Calculated properties

Calculations on a Pb$_{\mathrm{Li}}$ center (site 1 of 2) in hexagonal LiO (substitution level 1/36) with OFR2 yield a net μ$_{spin}$ per cell of 1 Bohr magnetons and a largest local spin magnetic moment μ$_{spin}$ of 0.077 Bohr magnetons. Calculations on a neutral Cl$_{\mathrm{N}}$ center in VNCl$_4$ [#2] (cell size N$_{atoms}$ = 36) with r2SCAN+rVV10 yield a net μ$_{spin}$ per cell of 2 Bohr magnetons and a largest local spin magnetic moment μ$_{spin}$ of 1.745 Bohr magnetons.